Simulation summary

Formula; Case; Theory; Remark; Energy of the heaped or upright form less the flat-lying form [eV]
Sb2 cluster on H-terminated Si(111) (one H per top Si atom); no reaction with the surface; GGA-PBEsol; "the same calculation in r2SCAN+rVV10 missed its lab check; rests on an intact structure that is metastable against reacting with the surface"; 0.02